Simulation summary

compound  symmetry  system  functional  result
KSr3BiO6  C2, monoclinic  -  r2SCAN  formation energy per atom -2.2 eV atom⁻¹
Os2MoAl  Fm-3m, cubic  -  r2SCAN  V/N 14 Å³/atom
ThFe2C2  I4/mmm  -  r2SCAN  density 10.27 g cm⁻³; E_coh per atom 6.15 eV atom⁻¹; electronic density of states at the Fermi level N(EF) 0.476 per eV per atom
NaAgSn2Te3  R3m, rhombohedral  -  HSE06  theoretical E_gap 0.9 eV
Na3Tl5Sb  P63/mcm, hexagonal  -  r2SCAN  formation energy per atom -0.1 eV atom⁻¹
YPtP  P-6m2, hexagonal  -  linear response in PBEsol  EPC constant λ 0.46
La2HgThO6  P63/mmc  temperature: 300  r2SCAN  r2SCAN BTE 4ph share of heat-carrying phonon scattering at T = 300 K 6 %; phonon mean free path at 50% cumulative lattice thermal conductivity at 300 K (BTE, r2SCAN) 64.7 nm
Nb2OCl7  Fmm2  -  r2SCAN+rVV10  formation energy per atom -1.7 eV atom⁻¹